Y3Ni4P4 (Immm)
functional: r2SCAN
remark: +0.92 eV on another face
E_ads(H) − E_ads(NH2) (r²SCAN): 0.13 eV